First-principles data

HSE06 gives a defect pair of an Al dopant on a La site and an Y dopant on a La site in A-La2O3 (charge -1, spin 1/2, about Cs symmetry, nucleus: La with 7 O at 2.34 to 2.74 Å, 6.64 Å from the atom with the most spin, mean of 2 alike) (remark: the isotropic part lacks core polarization) an isotropic ¹³⁹La hyperfine coupling a of 14.6 MHz and an axial ¹³⁹La hyperfine coupling b (A∥ = a + 2b) of -0.24 MHz.